DFT results

With HSE06, we obtain for Cs3Au2I (space group Immm, No. 71) (under uniaxial strain of -1% in the [001] direction) an a of 5.390 Å, a unit-cell parameter b of 7.622 Å, a lattice parameter c of 15.95 Å, a density of 4.662 g/cm3, a mean nearest-neighbour (NN) spacing of 3.744 Å and a shortest Cs nearest-neighbour distance of 3.721 Å. Calculations on Cu5ZnSe (space group P4/mmm) with PBEsol yield a lowest q = 0 optical phonon frequency ν_opt (minus sign if imaginary) of 100.2 cm⁻¹, a ρ_ab (phonon-limited, 300 K) of 15.76 μΩ-cm, a c-axis electron-phonon resistivity at 300 K of 10.52 μΩ-cm, a total EPC strength λ of 0.394 and a mean free path of electrons at 300 K of 9.196 nm.